Computed values

Crystal	Case	Functional	Remark	Adsorption energy (negative if bound) [eV]
borazine adsorbed on hydroxylated α-Al2O3(0001), with 15.3 bridging OH per nm²	non-dissociative adsorption, θ = 0.73 nm⁻²	RPBE-D3//r2SCAN+rVV10	not checked against measurements	-0.58